[RPBE//rev-vdW-DF2] Rh(CH2CHCH2)2(CH2CCH2)* on the Si-terminated RhSi(011) surface (MnP structure type, axes b < a < c) (remark: the same calculation in rev-vdW-DF2 missed its lab check): formation energy (against Rh(s), CH4(g) and H2(g)) = 11.26 eV
[r²SCAN] hexagonal Ru (P63/mmc), Si diffusing by the vacancy mechanism, substitutional on the Ru site, paired with V_Ru: Bader charge of Si (in the lowest state) = 0.33 e, magnetic moment of Si (in the lowest state) = 0.0 μB, relaxation volume (in the lowest state) = -5.1 Å³, shortest Si-Ru distance (in the lowest state) = 2.61 Å
[r2SCAN+rVV10] antipolar orthorhombic (Pbca) ZrO2 with Si on 6.25% of cation sites and uncompensated O vacancies on 1.56% of O sites, σ = 0, single SQS configuration, Zr30Si2O63 (remark: not checked against measurements): calculated band gap (counting any defect levels) = 2.08 eV
[scalar-relativistic MP2] an isolated pair of neutral Be and W atoms, lowest electronic state found, relative to the separate atoms (remark: not checked against measurements; lacks spin-orbit coupling, which matters here): interaction energy (1.3 Å apart) = 10.09 eV, interaction energy (1.4 Å apart) = 6.738 eV, interaction energy (1.5 Å apart) = 4.569 eV, interaction energy (1.6 Å apart) = 2.809 eV, interaction energy (1.8 Å apart) = 0.400 eV, interaction energy (2 Å apart) = -0.822 eV